When copper aluminum selenide [Amm2] ((001)-plane biaxial strain: +2%, cell clamped out of plane) is calculated with LDA, the density of states within about 0.2 eV of the Fermi level is 0.222 states/eV per atom and the mean Fermi velocity is 8.047 10⁵ m/s.